Simulation summary

[DFT-HSE06] V_O + 2 F near the a-La2O3/a-SiO2 interface, a-La2O3 side of interface 1, d = 1.8 Å (remark: one site in one model; the defect moves or rebonds away from this site; a lower structure may be missing; includes a wider rearrangement of the stack; not checked against measurements): binding energy relative to 2 separated F interstitials 5.2 Å deep in amorphous La2O3 (positive for binding), with the Fermi level at the a-La2O3 VBM = 3.43 eV, F binding energy, positive when bound, referenced to 2 separate F_i 5.2 Å into a-La2O3, E_F at mid-gap of a-La2O3 = 0.10 eV